* Sc-substituted rutile TiO$_2$ with interstitial hydrogen (16-f.u. supercell, 1 Sc_Ti, 1 H_i), space group P1, lowest-energy configuration sampled, fully relaxed at zero pressure, a ≤ b in the parent rutile frame: LDA (remark: not checked against measurements; the rutile cell can't hold a distortion that may lower it; functionals disagree on how polar it is; the cell is polar, so this may be a frozen ferroelectric's response; undoped rutile TiO2 comes out much too soft; includes local shifts around the defects) ionic polarization from formal charges 3.8 μC/cm²
* 16-formula-unit anatase TiO$_2$ cell containing 1 Al_Ti and 1 Cl_O, most favorable arrangement found, P1 symmetry, no external stress, a ≤ b in the ideal anatase frame: LDA (remark: not checked against measurements; the cell is polar, so this may be a frozen ferroelectric's response; includes local shifts around the defects) ionic polarization from formal charges 4.3 μC/cm²
* perovskite-structured SrTiO$_3$, (111)-oriented film under -0.5% biaxial strain, space group P1, pseudocubic axes with a ≤ b ≤ c: PBEsol (remark: not checked against measurements; functionals disagree on whether it's polar; the cell is polar, so this may be a frozen ferroelectric's response; its symmetry isn't settled; omits the quantum motion that keeps real SrTiO3 non-polar) ionic polarization from formal charges 9.3 μC/cm²
* rutile TiO2 with 1 Mg for Ti and 1 O vacancy in 16 formula units, lowest arrangement found, stress-free, space group Cm, the ideal rutile cell's axes a ≤ b: PBEsol (remark: not checked against measurements; the cell is polar, so this may be a frozen ferroelectric's response; undoped rutile TiO2 comes out much too soft; includes local shifts around the defects) ionic polarization from formal charges 13.3 μC/cm²
* perovskite-structured SrTiO$_3$, (110) film clamped to the lattice of CaRuO3, space group Imma, pseudocubic axes a ≤ b: LDA (remark: not checked against measurements; functionals disagree on whether it's polar; omits the quantum motion that keeps real SrTiO3 non-polar) ionic polarization from formal charges 0.0 μC/cm²
* perovskite-structured SrTiO$_3$, (001) layer strained to match the SrVO$_3$ lattice in plane, I4cm symmetry, referred to pseudocubic axes a ≤ b: LDA (remark: not checked against measurements; the cell is polar, so this may be a frozen ferroelectric's response; omits the quantum motion that keeps real SrTiO3 non-polar) ionic polarization from formal charges 11.5 μC/cm²
* Ruddlesden-Popper form of Sr$_5$Ti$_4$O$_{13}$, stress-free, space group Ccce, the ideal Ruddlesden-Popper cell's axes a ≤ b: LDA (remark: not checked against measurements; functionals disagree on whether it's polar; the soft mode is very sensitive to the pseudopotentials) ionic polarization from formal charges 0.0 μC/cm²
* TiO$_2$:Ba,F (rutile, 1 Ba_Ti + 2 F_O in 16 f.u.), space group P1, lowest-energy configuration sampled, fully relaxed at zero pressure, a ≤ b in the parent rutile frame: LDA (remark: not checked against measurements; the rutile cell is partly reconstructed; the rutile cell can't hold a distortion that may lower it; the cell is polar, so this may be a frozen ferroelectric's response; undoped rutile TiO2 comes out much too soft; includes local shifts around the defects) ionic polarization from formal charges 12.5 μC/cm²
* perovskite-structured SrTiO$_3$, (111) film clamped to the lattice of SrMoO3, space group Cc, pseudocubic axes a ≤ b ≤ c: r2SCAN+rVV10 (remark: not checked against measurements; functionals give different space groups; the cell is polar, so this may be a frozen ferroelectric's response; omits the quantum motion that keeps real SrTiO3 non-polar) ionic polarization from formal charges 18.4 μC/cm²
* perovskite RbTaO3, stress-free, space group Pm-3m, pseudocubic axes a ≤ b ≤ c: LDA (remark: not checked against measurements; functionals disagree on whether it's polar; the soft mode is very sensitive to the pseudopotentials) ionic polarization from formal charges 0.0 μC/cm²
* In/V co-substituted anatase TiO$_2$ with 1 In and 1 V on the Ti sublattice per 8 f.u., lowest arrangement found, stress-free, space group Cmm2, the ideal anatase cell's axes a ≤ b: r2SCAN+rVV10 (remark: not checked against measurements; the cell is polar, so this may be a frozen ferroelectric's response; includes local shifts around the defects) ionic polarization from formal charges 8.8 μC/cm²
* perovskite SrTiO3 with 3 Y for Sr and 3 Al for Ti in 8 formula units, one quasi-random cell, stress-free, space group P1, pseudocubic axes a ≤ b ≤ c: PBEsol (remark: not checked against measurements; the cell is polar, so this may be a frozen ferroelectric's response; omits the quantum motion that keeps real SrTiO3 non-polar; includes local shifts around the defects) ionic polarization from formal charges 9.5 μC/cm²
* anatase-type TiO$_2$ with Zr occupying 3 of the Ti sites in 8 formula units, one quasirandom arrangement, vanishing stress tensor, sp. gr. P2, ideal anatase crystal axes labeled so that a ≤ b: r2SCAN+rVV10 (remark: not checked against measurements; the cell is polar, so this may be a frozen ferroelectric's response; includes local shifts around the defects) ionic polarization from formal charges 1.7 μC/cm²
* SrTiO$_3$-based perovskite alloy with 1 La on the Sr sublattice and 1 Al on the Ti sublattice per 4 formula units, lowest arrangement found, (110) film at -2% biaxial strain, space group Pm, pseudocubic axes a ≤ b: PBEsol (remark: not checked against measurements; for one orientation of the dopants; the cell is polar, so this may be a frozen ferroelectric's response; its symmetry isn't settled; omits the quantum motion that keeps real SrTiO3 non-polar; includes local shifts around the defects) ionic polarization from formal charges 1.5 μC/cm²
* (111)-oriented SrTiO$_3$/CaTiO$_3$ perovskite superlattice, 3 cation planes alternating with 1, at zero stress, P1 space group, pseudo-cubic axes ordered a ≤ b ≤ c: LDA (remark: not checked against measurements; functionals disagree on how polar it is; the cell is polar, so this may be a frozen ferroelectric's response; its symmetry isn't settled; omits the quantum motion that keeps real SrTiO3 non-polar) ionic polarization from formal charges 9.4 μC/cm²
* anatase-type TiO$_2$ doped with 2 Ti-site V and 2 O-site N per 8 formula units, most favorable arrangement found, P21 symmetry, no external stress, a ≤ b in the ideal anatase frame: PBEsol (remark: not checked against measurements; the cell is polar, so this may be a frozen ferroelectric's response; includes local shifts around the defects) ionic polarization from formal charges 10.7 μC/cm²
* perovskite SrTiO$_3$ with 1 Mg substituting for Ti and 1 O vacancy per 4 formula units, configuration: lowest-energy found, stress: none, space group: Pm, axes: pseudocubic (a ≤ b ≤ c): r2SCAN+rVV10 (remark: not checked against measurements; the cell is polar, so this may be a frozen ferroelectric's response; omits the quantum motion that keeps real SrTiO3 non-polar; includes local shifts around the defects) ionic polarization from formal charges 11.7 μC/cm²
* TiO$_2$ in the rutile structure, (100) film at +2% biaxial strain, space group Pnn2, the ideal rutile cell's axes: PBEsol (remark: not checked against measurements; functionals disagree on how polar it is; the cell is polar, so this may be a frozen ferroelectric's response; undoped rutile TiO2 comes out much too soft) ionic polarization from formal charges 24.0 μC/cm²
* anatase TiO2 with 1 In for Ti and 1 Ta for Ti in 8 formula units, lowest arrangement found, stress-free, space group P2, the ideal anatase cell's axes a ≤ b: PBEsol (remark: not checked against measurements; functionals disagree on whether it's polar; the cell is polar, so this may be a frozen ferroelectric's response; its symmetry isn't settled; includes local shifts around the defects) ionic polarization from formal charges 1.2 μC/cm²
* Ruddlesden-Popper form of Ba$_2$TiO$_4$, (001) film at 0% biaxial strain, space group Fmm2, the ideal Ruddlesden-Popper cell's axes a ≤ b: PBEsol (remark: not checked against measurements; functionals disagree on whether it's polar; the cell is polar, so this may be a frozen ferroelectric's response) ionic polarization from formal charges 7.0 μC/cm²
* 8-formula-unit BaZrO$_3$ perovskite supercell with 2 Ca substituted for Ba, Pmm2 (No. 25), one unstressed SQS cell, pseudocubic setting with a ≤ b ≤ c: LDA (remark: not checked against measurements; the perovskite cell's tilts and polarity may come from its cation order; the cell is polar, so this may be a frozen ferroelectric's response; includes local shifts around the defects) ionic polarization from formal charges 7.7 μC/cm²
* 4-formula-unit SrTiO$_3$ perovskite supercell with 1 Zr substituted for Ti, P1 phase, (001) film, biaxial strain of -1%, a ≤ b in pseudocubic notation: r2SCAN+rVV10 (remark: not checked against measurements; for one orientation of the dopants; the cell is polar, so this may be a frozen ferroelectric's response; omits the quantum motion that keeps real SrTiO3 non-polar; includes local shifts around the defects) ionic polarization from formal charges 10.3 μC/cm²
* perovskite CaTiO3 with 1 Ga for Ti and 1 interstitial H in 8 formula units, lowest arrangement found, stress-free, space group P1, pseudocubic axes a ≤ b ≤ c: r2SCAN+rVV10 (remark: not checked against measurements; the cell is polar, so this may be a frozen ferroelectric's response; includes local shifts around the defects) ionic polarization from formal charges 5.1 μC/cm²
* rutile TiO2 with 1 Zn for Ti and 1 O vacancy in 12 formula units, lowest arrangement found, stress-free, space group Pm, the ideal rutile cell's axes a ≤ b: LDA (remark: not checked against measurements; the cell is polar, so this may be a frozen ferroelectric's response; undoped rutile TiO2 comes out much too soft; includes local shifts around the defects) ionic polarization from formal charges 11.6 μC/cm²
* rutile TiO2 with 1 Ba for Ti and 1 O vacancy in 16 formula units, lowest arrangement found, stress-free, space group P1, the ideal rutile cell's axes a ≤ b: r2SCAN+rVV10 (remark: not checked against measurements; the rutile cell is partly reconstructed; the rutile cell can't hold a distortion that may lower it; the cell is polar, so this may be a frozen ferroelectric's response; undoped rutile TiO2 comes out much too soft; includes local shifts around the defects) ionic polarization from formal charges 39.5 μC/cm²
* Ruddlesden-Popper Sr$_3$Ti$_2$O$_7$ with Sr-site Ca substitution (x = 4/2 per formula unit), lowest arrangement found, stress-free, space group Cmc21, the ideal Ruddlesden-Popper cell's axes a ≤ b: r2SCAN+rVV10 (remark: not checked against measurements; the cell is polar, so this may be a frozen ferroelectric's response; includes local shifts around the defects) ionic polarization from formal charges 8.4 μC/cm²
* anatase-type TiO$_2$ with Te occupying 3 of the Ti sites in 8 formula units, one quasirandom arrangement, vanishing stress tensor, sp. gr. P1, ideal anatase crystal axes labeled so that a ≤ b: PBEsol (remark: not checked against measurements; the anatase cell is partly reconstructed; the cell is polar, so this may be a frozen ferroelectric's response; includes local shifts around the defects) ionic polarization from formal charges 9.2 μC/cm²
* oxygen-deficient Pb-doped rutile TiO$_2$ (1 Ti-site Pb and 1 O vacancy in 8 f.u.), most stable configuration found, cell and ions fully relaxed, Cm symmetry, ideal rutile axes (a ≤ b): PBEsol (remark: not checked against measurements; the rutile cell is partly reconstructed; the cell is polar, so this may be a frozen ferroelectric's response; undoped rutile TiO2 comes out much too soft; includes local shifts around the defects) ionic polarization from formal charges 25.3 μC/cm²
* perovskite-structured SrTiO$_3$, (001) film clamped to the lattice of SrRuO3, space group Cc, pseudocubic axes a ≤ b: r2SCAN+rVV10 (remark: not checked against measurements; functionals disagree on how polar it is; the cell is polar, so this may be a frozen ferroelectric's response; its symmetry isn't settled; omits the quantum motion that keeps real SrTiO3 non-polar) ionic polarization from formal charges 11.0 μC/cm²
* 4-formula-unit SrTiO$_3$ perovskite supercell with 3 Ba substituted for Sr, lowest arrangement found, (001) film at 0% biaxial strain, space group Pm, pseudocubic axes a ≤ b: r2SCAN+rVV10 (remark: not checked against measurements; for one orientation of the dopants; the cell is polar, so this may be a frozen ferroelectric's response; omits the quantum motion that keeps real SrTiO3 non-polar; includes local shifts around the defects) ionic polarization from formal charges 21.0 μC/cm²
* rutile TiO2 with 1 Mg for Ti and 2 Ta for Ti in 16 formula units, lowest arrangement found, stress-free, space group Cm, the ideal rutile cell's axes a ≤ b: r2SCAN+rVV10 (remark: not checked against measurements; the rutile cell can't hold a distortion that may lower it; functionals disagree on how polar it is; the cell is polar, so this may be a frozen ferroelectric's response; undoped rutile TiO2 comes out much too soft; includes local shifts around the defects) ionic polarization from formal charges 2.7 μC/cm²
* Sr-site co-substituted SrTiO$_3$ perovskite (1 La + 1 Na, 8-f.u. cell), lowest-energy configuration found, zero stress, space group P$\bar{4}$m2, pseudocubic axes with a ≤ b ≤ c: LDA (remark: not checked against measurements; functionals disagree on whether it's polar; omits the quantum motion that keeps real SrTiO3 non-polar; includes local shifts around the defects) ionic polarization from formal charges 0.0 μC/cm²